According to PBE0-D3(BJ), gaseous [Sc(NCO)3]2 has a permanent dipole moment of 0.13 D, an energy of the highest occupied molecular orbital of -8.83 eV, a calculated HOMO-LUMO energy gap of 5.80 eV, a zero-point vibrational energy (ZPVE) of 214.0 kJ/mol, a standard molar entropy at 298 K of 686 J/(mol K) and a harmonic ν̃ of the most intense IR band of 2319 cm-1. At the HSE06 on r2SCAN geometries level, an In atom (with a share of the trapped electrons; neighbours O at 2.16, 2.22, 2.23 and 2.34 Å; nearest metal Zn at 2.61 Å; 1.88 Å from the defect) at an O vacancy holding one H (charge -1; as H on metal; the missing O was bonded to 2 In and 1 Ga; nearest metals Zn at 1.5 Å, In at 1.9 Å, Zn at 2.1 Å, Zn at 2.6 Å and Ga at 3.0 Å) in melt-quenched amorphous InGaZnO$_4$ (quench rate 270 K/ps) (remark: such values missed their lab check, which had only other elements; a learned potential made the glass; metals trap two of the electrons, and in HSE06 such forms are almost never as stable as charge +1; includes a lasting rearrangement of the glass) shows a C_Q(¹¹⁵In) of -408 MHz and an electric field gradient asymmetry parameter of 0.48. At the B2GP-PLYP-D3(BJ)//ωB97X-D3(BJ) level, the gas-phase dissociative ionization e⁻ + WCp → W + Cp⁺ + 2 e⁻ (remark: not checked against measurements; a ground state's spin is unsure; a structure keeps a stray imaginary mode) shows an E$_{th}$ (thermochemical, 0 K) of 11.97 eV. At the r2SCAN+rVV10 level, a near-interface Si dangling bond with two C and one N back-bonds at nitrided SiO$_2$ on 4H-SiC(11$\bar{2}$0) (0.6 Å into the 4H-SiC from interface 1, total charge 0, reaction: Si• + HCl → Si-Cl + H) (remark: one path at one site in one model; the start is hardly a minimum; the reactants have a lower arrangement; not checked against measurements) shows an E$_a$,fwd of 0.00 eV. At the RPBE//rev-vdW-DF2 level, the dissociation step *RuO$_3$(OH) → *RuO$_3$ + *OH on the (0001) facet of Ru (remark: this method puts whole depositions too far uphill) shows a ΔE$_{rxn}$ (species adsorbed separately) of -0.70 eV. At the r2SCAN+rVV10 level, tetrakis(dimethylamido)zirconium adsorbed on a full inhibitor layer of acetic acid (bound by AcOH → C2H3O2* + ½ H2; 7.4 per nm²), less one molecule per cell, on bare W(110) (1.48 nm² cell) shows a closest-contact distance r$_{min}$ from adsorbate H to inhibitor H of 2.22 angstrom, a vertical distance of the precursor's Zr above the undisturbed layer's highest heavy atom of 4.0 angstrom and a Q$_{Bader}$(adsorbate) of 0.01 e. According to PBEsol at r2SCAN's lattice, carbon at the nitrogen position ($\mathrm{C_{N}}$) in sinoite (disilicon dinitride oxide) (C1-symmetric defect with net charge +1) has an average C–Si bond length over 3 bonds to the defect C of 1.829 angstrom. At the RPBE ΔSCF on r2SCAN+rVV10 geometries level, a surface Mo atom (bonded to 3 N; 2.2 Å below the surface's top heavy atom; one of 16 alike) of adsorbate-free β-Mo$_2$N(001) (remark: its lab check passed, but had no case like this; its calibration, in a metal, may not carry over) shows a Mo 3d5/2 BE (vs. E$_F$, one-point calibration to experiment) of 228.08 eV. According to scalar-relativistic PBE0, a neutral C atom interacting with a neutral V atom in vacuum (lowest-lying state found, measured from the free-atom dissociation limit) (remark: not checked against measurements) has a two-body interaction energy at 0.1 Å separation of 10055.3 eV, a two-body interaction energy at 0.125 Å separation of 7047.7 eV, a two-body interaction energy at 0.15 Å separation of 5182.1 eV, a two-body interaction energy at 0.2 Å separation of 3028.7 eV, a two-body interaction energy at 0.25 Å separation of 1887.2 eV and a two-body interaction energy at 0.3 Å separation of 1240.7 eV. At the B3LYP-D4/C-PCM with no outer waters level, the aqueous species MnCl$_3$(OH)²⁻ (tetrahedral, sextet) shows a highest harmonic frequency of 3812 cm-1. At the B2GP-PLYP-D3(BJ)//ωB97X-D3(BJ) level, the gas-phase dissociation InCl2(NEt2) → InCl(NEt2) + Cl (remark: not checked against measurements) shows an energy required to break the bond at T = 0 K of 3.62 eV. At the r2SCAN+rVV10 level, HfO$_2$:La,Al (Pbcn, cation fractions 6.25% La and 6.25% Al, compensating V_O on 3.12% of O sites) (fully relaxed, single Hf$_{28}$La$_2$Al$_2$O$_{62}$ SQS) shows a CN_eff(O) of 2.8 and an average bond length of O of 2.063 angstrom. According to transition-state theory on HSE06-D3(BJ)//r2SCAN+rVV10, the reaction O-H* + HfCl4 → O-HfCl3* + HCl at a full inhibitor layer of acetylacetone (enol) (bound by Hacac + OH* → C5H7O2* + H2O; 2.0 per nm²) on amorphous TiO$_2$ with 4.1 OH/nm² (surface cell area 1.46 nm², p = 10 Pa) (remark: not checked against measurements; one patch of a glass that a learned potential made; with estimated vibrations) has a log10 of the net turnover frequency in s⁻¹ at 150 °C, neglecting competing reactions of 4.0, a log10 of the net turnover frequency in s⁻¹ at 250 °C, neglecting competing reactions of 4.1 and a log10 of the net turnover frequency in s⁻¹ at 350 °C, neglecting competing reactions of 4.1. According to r2SCAN+rVV10, the reaction Si-C + HF → Si-F + H-C of one molecule with one Si-C bond in organosilicate glass (SiCOH) with CH2 as a quarter of its bridges (modelled as Si32C16O48H32) (at one 1.86 Å bond picked for a low transition state, with the attacked Si bonded to 2 O and 2 C, and the leaving C to 2 H and 2 Si at angles of 105°, 106° and 126° to the bond, with the molecule beside it, before it reacts) (remark: the glass is a bond-switching model) has an interatomic distance from the attacked Si center to the leaving-group C of 1.86 angstrom, a distance of the molecule's fluorine atom from the attacked silicon atom of 3.11 angstrom, a distance between the attacking molecule's fluorine and the transferring hydrogen of 0.96 angstrom and a d(C_leaving–H_transferred) of 2.70 angstrom. At the r2SCAN ΔSCF on r2SCAN+rVV10 geometries level, an O atom (in OH; bonded to H, and to 2 Cu of the surface) of reacted H2O2 (split into 2 × OH (on Cu)) on bare Cu(111) (coverage 1.14 per nm²) (remark: other products may be lower) shows an O 1s BE (vs. E$_F$, one-point calibration to experiment) of 530.54 eV. At the r2SCAN+rVV10 level, free-standing 2H-WSe$_2$ monolayer with Co at the W site (remark: not checked against measurements) shows a zero-charge defect formation energy, elemental metal reservoirs hcp Co and bcc W of 3.15 eV. At the r2SCAN on HSE06 geometries level, the oxygen vacancy paired with the hafnium vacancy ($\mathrm{V_{O}}$–$\mathrm{V_{Hf}}$) in ordered Hf$_{0.5}$Zr$_{0.5}$O$_2$ in Pc (polar orthorhombic phase, Hf and Zr in alternate (001) planes, charge -3, spin 1/2, on the O site with 2 Hf and 1 Zr at a mean 2.11 Å, about C1 symmetry, nucleus: O with 2 Hf at 2.11 to 2.24 Å and 2 Zr at 2.13 to 2.28 Å, 2.28 Å from the atom with the most spin) shows an eQV_zz/h at the ¹⁷O nucleus of -1.24 MHz and a N↑ − N↓ in the atom's Voronoi cell of 0.015 electrons. According to rev-vdW-DF2//r2SCAN+rVV10, the reaction Cl(g) → Cl(surface) on Si(100)-p(2×2) + 5.1 Cl/nm², adsorbed on the bare buckled-dimer surface (periodic surface cell, 1.18 nm² in area) (remark: r2SCAN+rVV10 missed its lab check on metals) has a coverage-averaged reaction energy, 0 → this coverage of -4.02 eV. At the r2SCAN ΔSCF level, a Ga atom (neighbours O at 1.80, 1.83, 1.93 and 1.96 Å; nearest metal Ga at 2.91 Å; 2.04 Å from the defect) at an O vacancy (charge +2; the missing O was bonded to 3 Ga; nearest metals Ga at 2.0 Å, Ga at 2.2 Å, Ga at 2.3 Å, Ga at 3.2 Å and Ga at 3.9 Å) in amorphous In-Ga mixed oxide with a molar In-to-Ga ratio of 1:5 (remark: not checked against measurements; a learned potential made the glass; without the cell's charged background, about 0.2 eV higher per unit of positive charge) shows a XPS chemical shift ΔE$_b$ of the Ga 2p level relative to its mean in the defect-free film of 0.63 eV. At the PBE0-D3(BJ)//ωB97X-D3(BJ) level, the gas-phase dissociative ionization e⁻ + Mo(iPr)Cl5 → Mo(iPr)Cl4⁺ (rearranged) + Cl + 2 e⁻ (remark: not checked against measurements) shows an E$_{th}$ (thermochemical, 0 K) of 8.97 eV. According to unimolecular rate theory on ωB97M-V//PBE0-D3(BJ), gaseous MoI3 (10 Pa in 100 Pa N$_2$) (remark: this method missed its lab check on main-group rates) has a log10(k$_{max}$ / s⁻¹) for total one-step unimolecular decomposition at 100 °C, with k$_{max}$ an upper bound of -18.4, a log10(k$_{max}$ / s⁻¹) for total one-step unimolecular decomposition at 200 °C, with k$_{max}$ an upper bound of -12.1, a log10(k$_{max}$ / s⁻¹) for total one-step unimolecular decomposition at 300 °C, with k$_{max}$ an upper bound of -8.0, a log10(k$_{max}$ / s⁻¹) for total one-step unimolecular decomposition at 400 °C, with k$_{max}$ an upper bound of -5.2 and a T(k$_{tot}$,upper = 0.01 s⁻¹) for one-step unimolecular decomposition of 580 °C. At the HISS level, interstitial O atom in the vicinity of the a-HfO$_2$/a-InGaZn$_4$O$_7$ interface (d = 1.2 Å into a-HfO$_2$ from interface 1, configuration 2 O at q = +2 and 2 Hf + 1 Zn at q = -2, E$_F$ − E$_V$(a-InGaZn$_4$O$_7$) = 0, O$_2$-molecule chemical potential) (remark: one site in one model; its depth differs with its charge; not checked against measurements) shows a defect formation energy in charge state +2 of -2.50 eV. According to HSE06 on r2SCAN geometries, a Ga atom (bonded to 4 O; 3.92 Å from the defect) at an O vacancy (charge +2; the missing O was bonded to 1 Ga and 2 Zn; nearest metals Ga at 1.8 Å, Zn at 2.1 Å, Zn at 2.2 Å, Ga at 3.2 Å and Zn at 3.5 Å) in amorphous Ga-Zn oxide (Ga:Zn = 1:1) (remark: such values missed their lab check; a learned potential made the glass) has a ⁷¹Ga quadrupolar coupling constant C_Q of 15.3 MHz. At the rev-vdW-DF2 level, CH$_3$CH$_2$CH$_2$ on tetragonal WSi$_2$(112) with Si termination shows a q$_{Bader}$(ads) of -0.62 e, an adsorption-induced work function change at a coverage of one adsorbate per 1.24 nm² of -0.24 eV and a highest adsorbate normal-mode frequency (harmonic approximation) of 3001 cm-1.